First-principles data

[r2SCAN+rVV10] monoclinic CsKAg4Te2Se (C2/m): calculated VBM–CBM gap = 0.25 eV
[r2SCAN+rVV10] orthorhombic SrTeSe2 (Aea2): calculated VBM–CBM gap = 0.49 eV
[r2SCAN] hexagonal Sc2TaN3 (P6_3/mmc): calculated VBM–CBM gap = 0.00 eV
[r2SCAN+rVV10] monoclinic Sr3C4Te (C2/m): calculated VBM–CBM gap = 1.07 eV
[HSE06 with spin-orbit coupling] hexagonal RbSnSb (P6_3mc): calculated VBM–CBM gap = 0.44 eV
[r2SCAN+rVV10] monoclinic NiZrSe5 (C2/m): calculated VBM–CBM gap = 0.00 eV
[HSE06] tetragonal Nb9O21(AsO4) (I-4): calculated VBM–CBM gap = 3.74 eV
[r2SCAN] cubic Sc6Rh8Ir8Ge7 (Fm-3m): calculated VBM–CBM gap = 0.00 eV
[r2SCAN+rVV10] FePdAl2 (Fm-3m): calculated VBM–CBM gap = 0.00 eV
[r2SCAN+rVV10] monoclinic Mn3ZrS5 (P2/c): calculated VBM–CBM gap = 0.43 eV
[r2SCAN+rVV10] triclinic ScTaO3S (P-1): calculated VBM–CBM gap = 2.20 eV
[HSE06] orthorhombic ScBO3 (Cmcm): calculated VBM–CBM gap = 5.72 eV